First-principles data

| Formula | Space group | Method | Calculated band gap [eV] |
|---|---|---|---|
| Pb2ZnI6 | P-31m | DSH | 3.59 |
| InN₄Sc₂Y | No. 99 | M06-SX | 1.71 |
| As₄Cd₂SiSn | No. 82 | HISS | 1.30 |
| Al₅AsP₂Sb₂ | No. 160 | r²SCANh | 1.23 |